Simulation summary

Q: What does r2SCAN give for spinel S$_{4}$Sc$_{2}$Zn?
A: The enthalpy of formation is -1.85 eV per atom.